First-principles data

r²SCAN gives La₂Pt₆CuB (space group R3̄m, #166) a PDOS(EF) of lanthanum 5d orbitals per eV per atom of La of 0.27, a PDOS(EF) of lanthanum 4f orbitals per eV per atom of La of 0.038, a PDOS(EF) of platinum 5d orbitals per eV per atom of Pt of 0.22, a PDOS(EF) of copper 3d orbitals per eV per atom of Cu of 0.097 and a PDOS(EF) of boron 2p orbitals per eV per atom of B of 0.32.

r²SCAN gives Mg₂Pd₂In (space group R3̄m, #166) a reflectivity at 450 nm of 38 %, a reflectivity at 550 nm of 49 %, a reflectivity at 633 nm of 70 % and a reflectivity at 650 nm of 72 %.

r²SCAN gives AgZn₂GaO₄ (space group I4̄2m, #121) a band-gap shift per unit pressure of 6.6 meV/GPa, a calculated volume deformation potential of the band gap aV of -0.88 eV, a calculated hydrostatic deformation potential of the lowest direct gap (dE/d ln V) of -1.64 eV and a bulk modulus of 133 GPa.

r²SCAN gives Ta₂Ru₃ (space group I4/mmm, #139) a reflectivity at 450 nm of 54 %, a reflectivity at 550 nm of 55 %, a reflectivity at 633 nm of 54 % and a reflectivity at 650 nm of 54 %.

r²SCAN predicts that Cu₃MgCr₈Se₁₆ (space group R3m, #160) has a ΔEf of -0.78 eV per atom.

r²SCAN gives Sc2TiAlN (space group P4/mmm) a CIELAB lightness L* of 77, an a* (CIELAB colour) of 0.00, a b* (CIELAB color) of -4 and a colour coordinate C* (CIELAB) of 4.

r2SCAN+rVV10 shifted to the HSE06 gap gives Rb₃PbCl₅ (space group Pnma, #62) a RI at 589 nm (along a) of 1.78, a nb(589 nm) of 1.81 and a refractive index for 589 nm light polarised parallel to the c-axis of 1.80.

r²SCAN predicts that Tl₂AgAl₃F₁₂ (space group R3̄m, #166) has a me* in the ab plane of 1.1 m_0 and an effective mass of electrons along the crystallographic c axis of 2.4 m_0.

r²SCAN predicts that RbKIn₂Pb₂ (space group P4mm, #99) has an imaginary dielectric function ε2 (interband only) at 3 eV of 14 and an imaginary dielectric function ε2 (interband only) at 5 eV of 2.7.

r2SCAN+rVV10 predicts that BaLaGaS₄ (space group P2₁/m, #11) has a hull distance of 4 meV/atom, a cohesive energy of the solid of 5.08 eV per atom and a mass density of 4.39 g cm⁻³.

r²SCAN predicts that W₃Cr₃B₄ (space group Amm2, #38) has an electronic density of states at the Fermi level N(EF) of 0.42 per eV per atom.

r²SCAN predicts that Mg₃Co₂Ga₃ (space group Pnma, #62) has a net spin moment of 0.00 Bohr magnetons per atom.